the reaction Cu(dmap)2* → Cu(CH3N(CH3)CH2CH(CH2)O)(dmap)* + H* on Al-terminated θ-CuAl2(001) precovered with 15.9 Al per nm² (1.83 nm² cell, dmap: 1-dimethylamino-2-propoxide) was studied in RPBE//rev-vdW-DF2 (remark: the surface itself rearranges; only an estimate, as no saddle converged), where its energy of the transition state relative to the gas-phase reactant equals -0.07 eV and its energy of the transition state less that on the clean surface, both relative to the gas equals 0.79 eV. MoO₂Cl₂* dissociation to MoO₂Cl* + Cl* on O/Mo(321) with 10.8 O atoms/nm² (cell cross-section 1.11 nm^2) was studied in r2SCAN+rVV10//rev-vdW-DF2 (remark: the same calculation in rev-vdW-DF2 missed its lab check on clean surfaces' barriers; the layer rearranges into a higher form than its reference, and a lower one may exist; further bonds break past the saddle), where its energy of the transition state relative to the gas-phase reactant equals -2.88 eV. Within rev-vdW-DF2, Ir(CH₂CHCH₂)(CO)₃(ads) → Ir(CH₂CCH₂)(CO)₃(ads) + H(ads) on the Ir(111) surface (remark: this method missed its lab check; the barrier may be far too high, as the path may not begin at the reactant's lowest pose; it probably has a faster way to split) is found to have an energy of the transition state relative to the gas-phase reactant of -3.47 eV. Within r2SCAN+rVV10//rev-vdW-DF2, Si₃H₈(ads) → SiH₃SiH₂SiH₂(ads) + H(ads) on NiSi(010) (Ni/Si termination, b < a < c) (remark: the same calculation in rev-vdW-DF2 missed its lab check; the barrier may be too low, as DFT didn't follow the whole path) is found to have an energy of the transition state relative to the gas-phase reactant of -1.54 eV. Within RPBE//rev-vdW-DF2, scission of C₂H₆* into C₂H₅* and H* on the (011) face of IrSi terminated by Si (axes b < a < c) is found to have an energy of the transition state relative to the gas-phase reactant of 1.38 eV. Within r2SCAN+rVV10//rev-vdW-DF2, the reaction Ru(acac)2(CO)2* → Ru(acac)(CO)2* + acac* on Ru(0001) precovered with 1.3 acac per nm² (1.59 nm² cell, acac: acetylacetonate) (remark: the same calculation in rev-vdW-DF2 missed its lab check on clean surfaces' barriers; the barrier may be too high, as the path starts above the reactants' lowest state; any barrier to entering the layer is left out; the saddle is mainly another motion than the bond's breaking) is found to have an energy of the transition state relative to the gas-phase reactant of -2.45 eV. Within RPBE//rev-vdW-DF2, the reaction Ta((CH3)3CN)(N(CH3)2)3* → Ta(N(CH3)2)3* + (CH3)3CN* on Si-terminated TaSi2(10-12) is found to have an energy of the transition state relative to the gas-phase reactant of 1.89 eV. Within RPBE//rev-vdW-DF2, the reaction Si3H8* → SiH3SiHSiH3* + H* on Ru/Si-terminated CsCl-type RuSi(110) precovered with 1.2 dmbd per nm² (1.7 nm² cell, dmbd: 2,3-dimethylbutadiene) (remark: the surface itself rearranges) is found to have an energy of the transition state relative to the gas-phase reactant of -1.20 eV. Within RPBE//rev-vdW-DF2, the elementary step HCN* → CN* + H* at the Si/Ti-terminated (0001) surface of Ti₅Si₃ (remark: the program warned about an electronic state) is found to have an energy of the transition state relative to the gas-phase reactant of -1.43 eV. the reaction SiH3I* → SiH3* + I* on Si-terminated NiSi2(111) was studied in RPBE//rev-vdW-DF2, where its energy of the transition state relative to the gas-phase reactant equals 0.65 eV. dissociation of adsorbed MoOBr₄ into MoOBr₃* and Br* on Si-terminated t-MoSi₂(112) (tetragonal) was studied in rev-vdW-DF2 (remark: this method missed its lab check; further bonds break past the saddle), where its energy of the transition state relative to the gas-phase reactant equals -3.35 eV. the cleavage reaction H₂O₂(a) → 2 OH(a) on the CH₃C-covered Rh(111) facet (6.0 CH₃C per square nanometre) (cell cross-section 1.01 nm^2) was studied in RPBE//rev-vdW-DF2 (remark: any barrier to entering the layer is left out), where its energy of the transition state relative to the gas-phase reactant equals 0.28 eV. H loss from adsorbed AlH(CH₃)₂ to give Al(CH₃)₂* and H* on Al/Sc-terminated Al₃Sc(111) with 16.4 atoms/nm² of predeposited Al (cell cross-section 1.16 nm^2) was studied in rev-vdW-DF2 (remark: this method missed its lab check on clean surfaces' barriers; the barrier may be too high, as the path starts above the reactants' lowest state; counts from the reactant's rearranged layer), where its energy of the transition state relative to the gas-phase reactant equals -1.08 eV. the reaction Al(CH2CHCH2)(N(CH3)2)2* → Al(CH2CHCH2)(N(CH3)2)* + N(CH3)2* on Al/Co-terminated CoAl(110) was studied in r2SCAN+rVV10//rev-vdW-DF2 (remark: the same calculation in rev-vdW-DF2 missed its lab check; the slab's lower magnetic state isn't used), where its energy of the transition state relative to the gas-phase reactant equals -3.33 eV. the reaction Ni(Me-amd)2* → Ni(Me-amd)* + Me-amd* on Ni-terminated δ-Ni2Si(100) (axes b < a < c) precovered with 6.4 CH3 per nm² (1.57 nm² cell, Me-amd: N,N'-dimethylacetamidinate) was studied in RPBE//rev-vdW-DF2 (remark: the barrier may be too high, as the path starts above the reactants' lowest state; the saddle has no imaginary mode on a rigid slab; the surface itself rearranges; the layer rearranges into a higher form than its reference, and a lower one may exist; DFT didn't follow the whole path; the saddle is mainly another motion than the bond's breaking), where its energy of the transition state relative to the gas-phase reactant equals 2.36 eV. Within RPBE//rev-vdW-DF2, the elementary step AlF₂I* → AlF₂* + I* at the Al/Ir-terminated (110) surface of IrAl (remark: DFT didn't follow the whole path) is found to have an energy of the transition state relative to the gas-phase reactant of -1.67 eV. Within r2SCAN+rVV10//rev-vdW-DF2, SiI₃OC(CH₃)(CHC(CH₃)(O))* → acac* + SiI₃* on Co/Si-terminated CoSi(100) (acac: acetylacetonate) (remark: the same calculation in rev-vdW-DF2 missed its lab check; only an estimate, as no saddle converged; the slab's lower magnetic state isn't used; further bonds break past the saddle) is found to have an energy of the transition state relative to the gas-phase reactant of -2.28 eV.